## CsBrF (I4/mmm, tetragonal), biaxial ε_∥ = +1.5%, (001) plane
HSE06@PBE results
computed band gap: 3.90 eV

## Al₃NSb₂ (P3m1, trigonal)
PBEsol+D3(BJ) results
computed band gap: 0.00 eV